DFT results

## polar o-Hf0.5Zr0.5O2 with 3.12% of the cations replaced by Mg and 1.56% of the O sites left vacant as compensation, (111) film, ε_xx = ε_yy = +2%, single SQS cell (Zr16Hf15MgO63)
HSE06 on r2SCAN+rVV10 geometries results
remark: not checked against measurements
calculated E_gap (counting any defect levels): 5.24 eV

## the reaction Co(EtCp)2(g) + AlI3(g) + 5 H2(g) → CoAl(s) + 7 C2H4(g) + 3/2 I2(g)
ωB97M-V with measured sublimation enthalpies and rev-vdW-DF2's formation energy of the solid results
remark: this method missed its lab check
Δ_rH(298 K): 3.33 eV

## amorphous In-Ga-Zn oxide (In:Ga:Zn = 1:2:1), O atom (neighbours Ga at 1.90 Å (which has 4 O), Ga at 1.90 Å (4 O), Ga at 1.92 Å (3 O); 2.55 Å from the defect) at an O vacancy (charge +1; the missing O was bonded to 1 In, 1 Ga and 1 Zn; nearest metals Ga at 1.9 Å, Zn at 2.3 Å, In at 2.5 Å, Ga at 3.2 Å and Zn at 3.2 Å)
r2SCAN meta-GGA results
remark: not checked against measurements; a learned potential made the glass; this form is never the stable one in HSE06
isotropic component of the ¹⁷O hyperfine tensor: -103 MHz
¹⁷O hyperfine principal value (smallest in magnitude): -93.0 MHz
principal ¹⁷O hyperfine coupling constant of intermediate magnitude: -93.0 MHz
¹⁷O hyperfine principal value (largest in magnitude): -122 MHz

## V_O–N complex near the a-HfO2/a-In2O3 interface, d_int = 5.4 Å (in a-HfO2, from interface #1)
HSE06 hybrid DFT results
remark: one site in one model; a nearby site is lower; a lower state of another sort isn't counted; a lower structure may be missing; includes a wider rearrangement of the stack; not checked against measurements
E_b(N) at constant q = +2 (vs. free N atom, E_b > 0 means bound): 2.87 eV